Computed values

| Crystal | Symmetry | Functional | Result |
|---|---|---|---|
| sodium hydrogen phosphoramidate | #173 | r²SCAN | abs(C_Q) for N 0.032 MHz; highest nuclear quadrupole resonance frequency of nitrogen 0.024 MHz; electric field gradient V_zz at H 2.47 ×10²¹ V/m²; quadrupole asymmetry parameter for hydrogen 0.02; abs(C_Q) for H 0.171 MHz; highest nuclear quadrupole resonance frequency of hydrogen 0.129 MHz |
| Ce4Te3S4 | C2/m | r2SCAN+rVV10 | electron density-of-states effective mass 1.6 mₑ; N_c at 300 K 4.9e+19 cm⁻³; energy offset of the next same-spin conduction band 0.19 eV; density of states effective mass of holes 35 mₑ; N_V (300 K) 5.2e+21 cm⁻³; energy separation to the next valence band of the same spin 0.00 eV |
| Y5Rh2Te2 | #64 | r2SCAN+rVV10 | electron occupation of the 4d subshell per yttrium atom 2.0; occupied Y 4d band center relative to the Fermi level -2.38 eV; electron occupation of the 4d subshell per rhodium atom 8.4; occupied Rh 4d band center relative to the Fermi level -2.54 eV; electron occupation of the 5s subshell per tellurium atom 1.7; occupied Te 5s band center relative to the Fermi level -12.31 eV |
| zinc ultraphosphate | #2 | r²SCAN | avg. Bader vol. (Zn) 8.7 Å^3; avg. Bader vol. (P) 2.9 Å^3; avg. Bader vol. (O) 16.1 Å^3 |
| Y8CTe3Se3 | #166 | r2SCAN+rVV10 | spectral position of the reflectivity minimum 410 nm; reflectivity at the bottom of the spectral dip 19 % |
| Cs2SnAs2S6 | #164 | r2SCAN+rVV10 | energy separation ΔE to the next valence band 0.28 eV |
| vanadium metal | #194 | r²SCAN | electron occupation of the 3d subshell per vanadium atom 4.0; occupied V 3d band center relative to the Fermi level -1.28 eV |
| Cs3CrBr6 | #14 | r2SCAN+U+rVV10 | electron occupation of the 5p subshell per cesium atom 6.0; VBM-referenced center of mass of the occupied Cs 5p partial DOS -6.70 eV; electron occupation of the 3d subshell per chromium atom 4.5; VBM-referenced center of mass of the occupied Cr 3d partial DOS -1.90 eV; electron occupation of the 4p subshell per bromine atom 5.6; VBM-referenced center of mass of the occupied Br 4p partial DOS -1.12 eV |
| Hf3Zr6O | #36 | r²SCAN | avg. Bader charge (Hf) -0.30 e; avg. Bader charge (Zr) 0.40 e; avg. Bader charge (O) -1.50 e |
| C8H14Cl4CuN4S2 | #2 | r2SCAN+rVV10 | avg. Bader vol. (Cu) 12.9 Å^3; avg. Bader vol. (C) 9.5 Å^3; avg. Bader vol. (N) 15.0 Å^3; avg. Bader vol. (H) 4.9 Å^3; avg. Bader vol. (S) 25.2 Å^3; avg. Bader vol. (Cl) 31.8 Å^3 |
| C9H10AgNO3 | #4 | r2SCAN+rVV10 | stiffness coefficient c44 8.1 GPa; stiffness coefficient c55 3.5 GPa; stiffness coefficient c66 7.2 GPa; stiffness coefficient c15 3.8 GPa; stiffness coefficient c25 0.9 GPa; stiffness coefficient c35 0.6 GPa |
| RbAgPtBr6 | P312 | r2SCAN+rVV10 shifted to the HSE06 gap | long-wavelength refractive index 2.04; electronic part of the relative permittivity (ε_el) 4.14; refractive index n (λ = 589 nm) 2.30; zero-frequency electronic birefringence Δn(0) 0.087; optical anisotropy Δn (589 nm) 0.272; direct absorption edge (α = 1 μm⁻¹) 2.19 eV |